{"formula": "NiTe2O5", "sg": "Pnma, no. 62", "case": "gap: HSE06, wavelength: 278, period: 112, width: 34, height: 168", "xc": "Meep, on r²SCAN+U with the gap of HSE06", "WGP ER (λ = 278 nm) [dB]": 11.0, "pass-axis transmittance of the wire grid at 278 nm [%]": 67}